DFT (PBEsol) run on MoCo2Ni (I-4m2), (100) surface, 7.1 Å film finished: surface energy σ = 3.13 J/m²
DFT (PBEsol) run on copper(II) tantalate(100) surface (P-1), 14.6 Å thin film (remark: not the ground state) finished: ionisation energy = 5.60 eV
hybrid DFT (HSE06) run on In2AlP2As (Cm), neutral In-on-Al antisite, 36-atom cell, from the pure elements finished: formation energy = 0.75 eV
DFT (PBEsol) run on Ga2Cu5In (I4/mmm) (remark: doubtful: the cell and its end members may not have kept one structure) finished: enthalpy of mixing ΔH_mix from the Pm-3m end members In3Ga and Cu3Ga = 103.3 meV per atom